Calculated properties

ScInSSe in R3m by DFT-PBEsol -> formation energy -1.24 eV atom⁻¹
Sr-Ba-Al compound Sr₂BaAl in P4mm by DFT-PBEsol -> electronic density of states near the Fermi level (within about 0.2 eV) 0.933 states/eV per atom, ⟨v_F⟩ 2.682 10⁵ m/s, G_H 10.96 GPa, E_VRH 26.92 GPa, single-crystal elastic constant C11 31.46 GPa, single-crystal elastic constant C12 8.28 GPa
MgGeS₂ in R3̄m by DFT-PBEsol -> Θ_D (elastic) 444.0 K
Sr-Ag-Zn-Ga compound SrAgZnGa in R3m, on the lattice of SrPdZnGa by DFT-r2SCAN -> calculated E_gap 0.00 eV
Au-Mg-Zn compound AuMg₃Zn₂ in Amm2 by vdW-DF3-opt2 -> formation energy -0.24 eV atom⁻¹
BaMgSnSe₄ (barium magnesium tin selenide) in P4/nbm by PET-OMAD-S+D3(BJ) (machine-learned potential) (remark: without LO-TO splitting) -> maximum zone-center phonon frequency (no LO-TO splitting) 329 cm⁻¹
Zn2Ge2Bi3As in C2 by DFT-r2SCAN -> lowest Γ-point phonon frequency excluding acoustic modes (imaginary reported as negative) 38.78 cm⁻¹
L10 NiFe in P4/mmm, +1.5% biaxial strain in the (110) plane by PBEsol+DMFT -> largest persistent d-electron local moment in the paramagnet 2.243 Bohr magnetons, highest instantaneous on-site magnetic moment of the d electrons 2.591 Bohr magnetons
In2N in I41/amd by DFT-r2SCAN -> ρ 7.624 g/cm^3, mean nearest-neighbor separation 2.241 angstrom, a-axis length 4.982 angstrom, lattice parameter c 8.551 angstrom, ⟨d_NN⟩ (In site, 3-fold coordination) 2.409 angstrom
Sc₂AlN₃ (scandium aluminum nitride) in I4/mmm, +2% biaxial strain in the (001) plane, other dimensions held by PBE0 -> calculated smallest valence-to-conduction band gap at the same k-point 2.249 eV
K₂NaNbO₈ (potassium sodium niobium oxide) in I4̄2m by DFT-PBEsol -> lowest Γ-point phonon frequency excluding acoustic modes (imaginary reported as negative) 43.78 cm⁻¹, average electronic part of the relative permittivity 2.865, orientationally averaged refractive index in the long-wavelength limit 1.693, optical birefringence (extraordinary minus ordinary) -0.012
Fe-Ga compound Fe₄Ga₃ in I4/mmm, on the lattice of Fe4Al3 by MS-PBEl -> calculated E_gap 0.00 eV
Lu-Rh-Pt-Au compound LuRhPtAu in Pmmm, on the lattice of ScRhPtAu by DFT-PBEsol (remark: without LO-TO splitting) -> maximum zone-center phonon frequency (no LO-TO splitting) 202 cm⁻¹
Pb-Sn compound PbSn in R3̄m by TASK -> electronic density of states near the Fermi level (within about 0.2 eV) 0.129 states/eV per atom
tin(II) bromide in C2/m, at 8 GPa by r2SCAN+rVV10 -> lowest Γ-point phonon frequency excluding acoustic modes (imaginary reported as negative) 42.96 cm⁻¹
cubic scandium nitride, +1.5% uniaxial strain along [111] by SCAN -> calculated smallest valence-to-conduction band gap at the same k-point 1.255 eV [measured: unstrained ScN (rock-salt, Fm-3m): smallest direct gap = 2.1 eV]
Cu₄AlGaS₆ (copper aluminum gallium sulfide) in Cm, +2.4% biaxial strain in the (001) plane by PET-OMAD-S (machine-learned potential) -> volume per atom 18.3 Å3/atom
ZrTiPt₂Si₂ (zirconium titanium platinum silicide) in P4̄m2 by DFT-HSE06 -> calculated E_gap 1.75 eV
TiTa3Nb2C3 in P3m1 by DFT-r2SCAN -> formation energy -0.69 eV atom⁻¹
RhInBr₆ (rhodium indium bromide) in C2 by DFT (LDA) -> volume per atom 26.6 Å3/atom
In₂Al₅As₄P₃ in R3m, +1% biaxial strain in the (0001) plane, other dimensions held by DFT-HSE06 -> calculated smallest valence-to-conduction band gap at the same k-point 1.870 eV
Sr₂Sc₂Si₂O in I4/mmm by r2SCAN-L -> volume per atom 22.2 Å3/atom
Ca₂In₃GaTe₈ (calcium indium gallium telluride) in Pm by HSEsol -> calculated E_gap 1.33 eV
W-Mn-Mo-Al compound WMnMoAl in F4̄3m by DFT-HSE06 -> electronic density of states near the Fermi level (within about 0.2 eV) 0.365 states/eV per atom, spin polarization P close to the Fermi level 32.23 %, G_H 75.36 GPa, E_VRH 199.7 GPa, single-crystal elastic constant C11 232.6 GPa, single-crystal elastic constant C12 168.5 GPa